DFT results

crystal	space group	case	functional	remark	result
the gas-phase abstraction SiH3N(CH3)2 + OH → SiH3N(CH2)(CH3) + H2O	-	-	ωB97X-D3(BJ)	-	O-H distance (new bond in the second product) 0.96 Å; O-H Mayer bond order (new bond in the second product) 1.00; Hirshfeld charge on the O in the second product -0.33 e
Al	#225	Ag_Al at the unstable stacking fault along the 1/6[11-2] slip path on (111)	r2SCAN	not checked against measurements	segregation energy (on the site nearest the fault plane, negative if bound) -0.028 eV; change in the fault energy per 1% of sites (estimated for a dilute random solution) -0.4 mJ/m²
CH3I* → CH3* + I* on Al/Sc-terminated Al3Sc(111)	-	-	harmonic transition-state theory on r²SCAN+rVV10//rev-vdW-DF2	the same calculation in rev-vdW-DF2 missed its lab check on barriers	log10 of the forward rate constant in s⁻¹ (200 °C) 6.8; log10 of the forward rate constant in s⁻¹ (300 °C) 7.8; log10 of the forward rate constant in s⁻¹ (400 °C) 8.5; log10 of the backward rate constant in s⁻¹ (300 °C, per site at unit coverages) -6.4; log10 of the reaction probability per collision from the gas (300 °C) -0.8
aqueous cleavage of the Si-Si bond of SiH3-SiH3 (a cluster model of silicon) by HF2⁻ with NH4⁺	-	3 further explicit waters, etchant at 1 mol/L, its parts already together, an alternative to the lowest path found, direct path with no adduct	r²SCAN-D4/SMD//B3LYP-D4	this method missed its lab check	Gibbs energy barrier at 25 °C (largest rise from the reactants or any minimum reached first) 105.7 kJ/mol
reaction cyclo[CH(SiH3)CHCHCHCH]* → (Cp)* + SiH3* on Sc/Si-terminated ScSi(010) (axes c < a < b)	-	-	r²SCAN+rVV10//rev-vdW-DF2	not checked against measurements; the program warned about an electronic state	reaction energy (each species adsorbed separately) -0.84 eV
the reaction Hf(NH2)I2* → HfI2* + NH2* on Hf/N-terminated HfN(100)	-	-	optB88-vdW//rev-vdW-DF2	this method puts whole depositions too far uphill; the program warned about an electronic state	reaction energy (each species adsorbed separately) 0.61 eV
amorphous SiO2 with 4.1 OH/nm²	-	reaction O-H* + MoCl5 → O-MoCl4* + HCl at a full inhibitor layer of phenylphosphonic acid (bound by PhPO3H2 + OH* → PC6H6O3* + H2O; 3.4 per nm²), less one molecule per cell,, 1.45 nm² cell, gas at 10 Pa	transition-state theory on r²SCAN+rVV10	not checked against measurements; from a constrained structure, not a true saddle; one patch of a glass that a learned potential made; the slab has a lower form; with estimated vibrations	log10 of the net rate per site in s⁻¹, ignoring competing reactions (250 °C) -8.7; log10 of the net rate per site in s⁻¹, ignoring competing reactions (400 °C) -4.2; log10 of the net rate per site in s⁻¹, ignoring competing reactions (550 °C) -3.3
amorphous In-Zn oxide (In:Zn = 1:3)	-	O atom (bonded to 2 In and 2 Zn at 1.98 to 2.29 Å), defect-free, quenched sample 1	r2SCAN	such values missed their lab check; a learned potential made the glass	quadrupole coupling C_Q of ¹⁷O 3.18 MHz; field-gradient asymmetry η 0.57
single Cu atom on free-standing ML h-BN with an N-rich 5-7 tilt grain boundary (N-N bonds, misorientation 21.8°)	-	-	HSE06+rVV10 on r²SCAN+rVV10 geometries	the same calculation in r2SCAN+rVV10 missed its lab check	binding energy (at its deepest site, against the free atom, positive if bound) 0.14 eV; energy relative to the free atom (at the transition state for passing through) 2.22 eV; energy relative to an adatom on the pristine sheet (at its deepest site) 0.11 eV; energy relative to an adatom on the pristine sheet (at the transition state for passing through) 2.48 eV
N-Ga2Al dangling bond near the polar Al0.25Ga0.75N/Si3N4 interfaces	-	0.8 Å into the Al0.25Ga0.75N from interface 2, the N face, (000-1), of Al0.25Ga0.75N against Si3N4, total charge 0, reaction: N• + H2 → N-H + H	HSE06	one path at one site in one model; the released atom ends up bonded, not free; not checked against measurements	reaction energy (final less initial state) -0.55 eV
interfacial C in the Ir(111)/N-TaN(0001) coincidence interface (N-terminated TaN, WC structure type)	-	one solute atom per 1.02 nm², matched at 16:13 surface cells, rotated by 13.9°, TaN strained by 2.7% and 2.7%	r2SCAN	this method missed its lab check; an idealized interface, with no sites tried inside the TaN; the fracture surfaces are metastable	Rice-Wang change in the work of separation per solute atom (negative if embrittling) (solute on the Ir fracture surface) -0.99 eV; change in the work of separation per area (solute on the Ir fracture surface) -0.15 J/m²
amorphous In-Ga-O with In:Ga = 3:1	-	In atom (with a share of the trapped electrons; neighbours O at 2.11, 2.13, 2.23, 2.31 and 2.38 Å; nearest metal Ga at 2.78 Å; 1.95 Å from the defect) at an O vacancy (charge 0; the missing O was bonded to 2 In and 1 Ga; nearest metals Ga at 1.6 Å, In at 2.0 Å, In at 2.6 Å, In at 2.9 Å and In at 3.7 Å)	r2SCAN	such values missed their lab check, which had only other elements; a learned potential made the glass	quadrupole coupling C_Q of ¹¹⁵In 260 MHz; field-gradient asymmetry η 0.57
reaction SO(OH)(g) + e⁻ → S(OH)⁻(g) + O(g)	-	-	ωB97M-V//ωB97X-D3(BJ)	not checked against measurements	thermochemical threshold energy at 0 K 3.37 eV
interstitial H in amorphous In-Ga-Zn oxide (In:Ga:Zn = 1:2:1)	-	mean over sites	DD-PBE0	a learned potential made the glass; not checked against measurements	transition level below conduction band (+1/-1, counting only the hydride at -1) -0.21 eV
amorphous phase of InGaZnO4 (270 K/ps quench)	-	O atom (bonded to 1 In, 1 Ga and 2 Zn; to 1 In, 1 Ga and 1 Zn without the defect; 3.56 Å from the defect) at interstitial H (charge +1; as a hydroxyl; nearest metals Ga at 2.3 Å, Zn at 2.5 Å, Zn at 2.6 Å, Ga at 2.6 Å and Zn at 2.8 Å)	r2SCAN	such values missed their lab check; a learned potential made the glass; includes a lasting rearrangement of the glass	quadrupole coupling C_Q of ¹⁷O 1.25 MHz; field-gradient asymmetry η 0.48
C-adsorbed PtSi(011) (Si termination, axis order b < a < c)	-	1.58 nm² cell	r²SCAN+rVV10//rev-vdW-DF2	not checked against measurements	mean formation energy per adsorbate (0.6 per nm², against CH4(g) and H2(g)) 3.51 eV; mean formation energy per adsorbate (2.5 per nm², against CH4(g) and H2(g)) 3.20 eV; mean formation energy per adsorbate (5.1 per nm², against CH4(g) and H2(g)) 3.18 eV